Computed values

Crystal & System & Functional & Remark & Segregation energy from the same sort of site in bulk Al$_{3}$Sc (negative if bound) at the most stable site [eV] \\
\hline
Cl substituting for Al at the Σ11 (113)[1-10] symmetric tilt grain boundary in L12 Al3Sc & segregant areal density 0.9 nm^-2 & r2SCAN meta-GGA & not checked against measurements & -1.53 \\